DFT results

P4/mbm Nb3Si2(100) on R-3m LaCuO2(11-20) by r2SCAN+rVV10 -> minimum interfacial distance 2.01 angstrom, interfacial dipole 1.69 eV
rhombohedral RbHoS₂(10-14)/trigonal SiO₂(10-10) interface by r2SCAN+rVV10 with HSE06 band edges (remark: 4f levels left out) -> valence band step from the substrate to the film 4.50 eV, conduction band step from the substrate to the film -0.208 eV